Crystal & System & Functional & Remark & Result \\
\hline
SrAu$_2$AgAl$_2$ & (11$\bar{2}$0) thin film, about 9 Å thick, with Li for the outermost Ag & DFT-PBEsol & doubtful & density of states within about 0.2 eV of the Fermi level 0.590 states/eV per atom \\
CrCo5 & (100) film, about 7 Å thick ({110} on the underlying cubic axes), with Fe for the outermost Co & DFT (r2SCAN) & doubtful & calculated band gap 0.00 eV \\